{"formula": "InGa3Al2P6", "sg": "C222", "case": "neutral Al antisite on the Ga site (AlGa) (site 1 of 2), 24 atoms per supercell, pure elements as reference", "xc": "r²SCAN", "ΔEf [eV]": -0.47}
{"formula": "W2CrSe4Te2", "sg": "P3m1", "case": "neutral Te-on-W antisite (site 2 of 2), 36-atom cell, from the pure elements", "xc": "mBEEF", "remark": "doubtful: it includes the strain energy of another functional's geometry", "ΔEf [eV]": 4.09}
{"formula": "MgPd4In3", "sg": "I4/mmm", "case": "neutral Pd antisite on the Mg site (PdMg), 32 atoms per supercell, pure elements as reference", "xc": "r²SCAN", "ΔEf [eV]": 0.91}
{"formula": "SrScAs", "sg": "P4/nmm", "case": "neutral As monovacancy (VAs), 48 atoms per supercell, pure elements as reference", "xc": "r²SCAN+rVV10", "ΔEf [eV]": 4.24}
{"formula": "MgRhIn2", "sg": "Cmcm", "case": "neutral In monovacancy (VIn), 24 atoms per supercell, pure elements as reference", "xc": "r²SCAN", "ΔEf [eV]": 1.23}
{"formula": "Ta13Nb3", "sg": "Amm2", "case": "neutral Ta monovacancy (VTa) (site 5 of 7), Nb-rich case, periodic cell with 32 atoms", "xc": "PET-MAD-S 1.6 (machine-learned potential)", "ΔEf [eV]": 2.83}
{"formula": "Lu2Si2O7", "sg": "P41212", "case": "neutral O vacancy (site 4 of 4), 44-atom cell, from the pure elements", "xc": "r²SCAN", "ΔEf [eV]": 6.11}
{"formula": "TaNb3Mo4", "sg": "Pmmm", "case": "neutral Mo antisite on the Nb site (MoNb) (site 1 of 2), 32 atoms per supercell, pure elements as reference", "xc": "r²SCAN+rVV10", "ΔEf [eV]": 0.04}
{"formula": "In7AlP4As4", "sg": "Pm", "case": "neutral Al antisite on the P site (AlP) (site 3 of 4), 32 atoms per supercell, pure elements as reference", "xc": "r²SCAN+D3(BJ)-ATM", "remark": "doubtful", "ΔEf [eV]": 2.54}
{"formula": "Hf2CrIn", "sg": "P4/mmm", "case": "neutral O at an interstitial site (O_i), 32 atoms per supercell, pure elements as reference", "xc": "rVV10", "remark": "doubtful: it includes the strain energy of another functional's geometry", "ΔEf [eV]": -2.19}
{"formula": "V2AgO6", "sg": "P-1", "case": "neutral vanadium antisite on the Ag site, 36 atoms per supercell, pure elements as reference", "xc": "PBEsol", "ΔEf [eV]": -6.82}
{"formula": "KNaPb2Br6", "sg": "R3", "case": "neutral Br-on-Pb antisite (site 2 of 2), 30-atom cell, from the pure elements", "xc": "HSE06", "remark": "doubtful: it includes the strain energy of another functional's geometry", "ΔEf [eV]": 4.43}